Computed values

crystal  case  theory  remark  result
α-cristobalite SiO$_{2}$(101) with single silanols (one OH per surface Si) at 4.9 per nm²  reaction O-SiMe3* + SiH2Cl2 → O-SiH2Cl* + SiMe3Cl (inhibitor's displacement; following O-H* + SiMe3(NMe2) → O-SiMe3* + HNMe2; the grafted Si is bonded to one O of the surface), A = 1.63 nm² per surface cell  HSE06-D3(BJ)//r2SCAN+rVV10  not checked against measurements  adsorption energy of the reactant before it reacts (negative values mean binding) -0.53 eV; reaction energy at the most stable site found, from separated reactants to separated products 0.00 eV
Cl/Si(001)-(2×1) with rebonded SB-type steps  reaction SiH4(g) + Cl* → H* + SiH3Cl(g) (exchange with a surface group; the two bonds swap partners) at a surface Si atom that is rebonded to a step, A = 4.73 nm² per surface cell  RPBE//r2SCAN+rVV10  not checked against measurements  adsorption energy of the reactant before it reacts (negative values mean binding) 0.24 eV; reaction energy ΔE, separated reactants → separated products -0.14 eV; reaction energy ΔE, separated reactants → adsorbed products (before desorption) 0.69 eV; ΔE$_{des}$ of the gaseous product -0.84 eV
hydrogen-passivated (2×1) reconstruction of the silicon (001) surface, outside the reaction site  reaction SbH3(g) → SbH2* + H* (dissociative adsorption) at the two atoms of one dimer (bare Ge and bare Ge), A = 2.36 nm² per surface cell  rev-vdW-DF2//r2SCAN+rVV10  not checked against measurements  adsorption energy of the reactant before it reacts (negative values mean binding) -0.66 eV; energy of reaction, from isolated reactants to product -1.92 eV